Calculations on SrAg2Te2 (space group I4/mmm) with GGA-PBEsol yield a formation energy of -0.67 eV/atom.
Calculations on Pt replacing Pd in Mg2YPd (space group Cmcm) (1 in every 6 substituted) with GGA-PBEsol yield a substitution energy of -0.70 eV.
With TASK, we obtain for Mn5Si3-type Nb5Si3 a density of states within about 0.4 eV of the Fermi level of 0.605 states/eV per atom.
With GGA-PBEsol, we obtain for Ti3Nb2Al2 (space group R-3m) a density of states within about 0.2 eV of the Fermi level of 1.186 states/eV per atom.
Calculations on a neutral Co vacancy defect (14-fold site) in Fe3Co4 (space group I4/mmm) (supercell of 35 atoms) with r2SCAN+rVV10 yield a density of states within about 0.4 eV of the Fermi level of 0.394 states/eV per atom, a spin polarisation near the Fermi level of -34.42 %, a net spin moment of the cell of 78.38 μB and a largest spin moment on one atom of 3.098 μB.
With HSE06, we obtain for Cs2OsO2F4 (0 1 0) (space group C2/m) (6.3 Å slab) a surface energy of 0.25 J/m2.
With HSE06, we obtain for a neutral Cd vacancy defect (site 3 of 5) in MgCd5SeTe5 (space group Pm) (supercell of 24 atoms) (remark: doubtful: the moment doesn't fit the electron count, so bands are partly filled on this k-mesh) a calculated widest gap near the Fermi level of 1.327 eV, a calculated gap between filled and empty levels of 0.000 eV, a net spin moment of the cell of 1.75 μB and a largest spin moment on one atom of 0.300 μB.
Calculations on TiIr2 (space group Fd-3m) with LDA yield a density of states within about 0.4 eV of the Fermi level of 1.252 states/eV per atom.
Calculations on Zr replacing Ti (site 1 of 2) in NbTi2SnS8 (space group C2) (1 in every 8 substituted) with rVV10 yield a density of states within about 0.4 eV of the Fermi level of 0.291 states/eV per atom.
Calculations on Co2PtNi2 (space group I4/mmm) with HSE03 (remark: doubtful: the run may have ended in a false, metastable or unconverged electronic or spin state) yield a magnetic moment of 1.21 μB/atom.
Calculations on the (10-11) surface of RaCa2As2 (space group P-3m1) (11.2 Å film) with MVS yield a calculated smallest direct gap of 2.163 eV.
Calculations on a (0001) film of Hf2Se (about 12 Å thick, with Sn for the outermost Hf) with MS1 (remark: doubtful) yield a work function of 3.29 eV.
Calculations on Ga replacing Al in L12 TiAl3 (space group Pm-3m) (1 in every 48 substituted) with TM (remark: doubtful: it includes the strain energy of another functional's geometry) yield a substitution energy of -0.10 eV.
Calculations on HfTaGe (0 0 1) (space group I4/mmm) (14.6 Å slab) with HISS (remark: doubtful) yield a work function of 3.15 eV.
Calculations on neutral antisite In on the Co sublattice in Co4InSe8 (space group F-43m) (supercell of 26 atoms) with r²SCAN yield a mean outward shift of the defect site's first shell of neighbours of 0.274 Å and a largest shift of a host atom of 0.394 Å.
With evGW@r2SCAN, we obtain for NaCu3ZrSe2S2 (space group Cmm2) a calculated band gap of 2.45 eV.
Calculations on Be replacing C in SiC2N4 (space group Pn-3m) (1 in every 16 substituted) with GGA-PBEsol yield a substitution energy of 2.85 eV.
Calculations on Pt2Ag (space group P21/m) with r2SCAN+SOC (remark: doubtful: it includes the strain energy of another functional's geometry) yield a formation energy of 0.00 eV/atom.
With rev-vdW-DF2, we obtain for a neutral I vacancy defect (site 3 of 3) in Ca2PbI6 (space group R-3m) (supercell of 36 atoms) a net spin moment of the cell of 1 μB and a largest spin moment on one atom of 0.109 μB.
Calculations on La5SiTe4 (space group I4/m) with MACE-MPA-0 (machine-learned potential) yield a lowest optical phonon at the zone centre (negative if imaginary) of 52.70 cm⁻¹.
Calculations on Pt4In (0 0 1) (space group Imma) (20.8 Å slab) with GGA-PBEsol yield a work function of 4.78 eV.
With r²SCAN, we obtain for ordered Hf0.5Ti0.5V5 (space group C2/m) (remark: doubtful: the cell and its end members may not have kept one structure) an energy of mixing from TiV5 and HfV5 in the Cmmm structure of 3.979 meV/atom.
Calculations on ScInAlN3 (0 1 0) (space group C2/c) (14.0 Å slab) with HSE06 yield an ionization potential of 5.09 eV.
With HSE06, we obtain for Cd2Cu3Si (space group P63/mmc) (remark: doubtful) a density of states within about 0.4 eV of the Fermi level of 0.170 states/eV per atom.